Simulation summary

compound, symmetry, lab value, functional, remark, ΔEf [eV atom⁻¹]
Hg6PAs3, R-3m, -, PET-MAD-S 1.6 (machine-learned potential), -, 0.40
hexagonal Cr4ZnSnC2, P-6m2, -, DFT (LDA), doubtful: it includes the strain energy of another functional's geometry, 0.01
rhombohedral ordered Na0.5Li0.5NbO3, R3, -, SevenNet-l3i5 (machine-learned potential), -, -2.44
CuPt-type In0.5Al0.5P, -, -, PET-OMAD-S (machine-learned potential), -, -0.36
tetragonal Pb2ZrSnO6, P4/mmm, -, DFT (LDA), -, -2.23
tetragonal Sr2NbTiO6, P4/mmm, -, DFT-PBEsol, -, -3.14
Na2Sn2O3, R-3m, -, DFT (LDA), -, -1.56
monoclinic ordered In0.25Ga0.375Al0.375N, Pm, -, DFT-PBEsol, doubtful: it includes the strain energy of another functional's geometry, -0.88
In3AuP4, Pmmm, -, SCAN, doubtful: it includes the strain energy of another functional's geometry, 0.28
trigonal TaWS3Se, P3m1, -, DFT-PBEsol, doubtful: it includes the strain energy of another functional's geometry, -0.98
Ca3CoGe2O8, C2/c, -, PBE+U, -, -2.60
monoclinic IrPt2NiSi4, Pm, -, DFT-PBEsol, -, -0.72
MoSiC2, R3m, -, RPBE, -, 0.24
orthorhombic B2Al2P3As, Amm2, -, PET-OMat-S (machine-learned potential), -, -0.20
rhombohedral BiInSe2Te, R3m, -, PET-OMAD-S+D3(BJ) (machine-learned potential), -, -0.34
trigonal MoReS2Se2, P3m1, -, PET-OMat-S (machine-learned potential), doubtful: it includes the strain energy of another functional's geometry, -0.48
tetragonal CoNiAl4, P4/nmm, -, DFT (r2SCAN), doubtful: it includes the strain energy of another functional's geometry, -0.33
AlB3N3As, P3m1, -, DFT (LDA), -, -0.99
orthorhombic PbHg2SeTe2, Imm2, -, DFT-PBEsol, -, -0.14
hexagonal NbN, P6_3mc, NbN (phase not stated): formation enthalpy = -56.2 kcal/mol (298 K), SevenNet-0 (machine-learned potential), -, -0.74
trigonal Al2NCl, P3m1, -, DFT (r2SCAN), doubtful: it includes the strain energy of another functional's geometry, -0.76
CdTiH3F3, Pmmm, -, DFT-PBEsol, -, -1.41
monoclinic ordered YSc0.5Al0.25In0.25N2, Pm, -, DFT-PBEsol, doubtful: it includes the strain energy of another functional's geometry, -1.51
monoclinic GeSi2O6, C2, -, DFT (LDA), doubtful: it includes the strain energy of another functional's geometry, -2.62
trigonal SrCuFeF6, P-31c, -, PBE+U, -, -2.86
rhombohedral ordered Mg0.2Hg0.8Se0.6Te0.4, R3m, -, PW91, -, -0.46
La2OSe2, Pnma, -, MACE-MPA-0+D3(BJ) (machine-learned potential), -, -2.71
Ti2Al3C4, P63/mmc, -, DFT (LDA), doubtful: it includes the strain energy of another functional's geometry, -0.44
orthorhombic TiNbRh4Al2, Pmm2, -, PET-OMat-S (machine-learned potential), -, -0.65
Sc2PbTe4, Pnma, -, PET-OMAD-S (machine-learned potential), -, -0.96
rhombohedral AlBN2, R3m, -, DFT-PBE, -, -1.11
orthorhombic HfZr2SiO8, Pmm2, -, RPBE, doubtful: it includes the strain energy of another functional's geometry, -2.87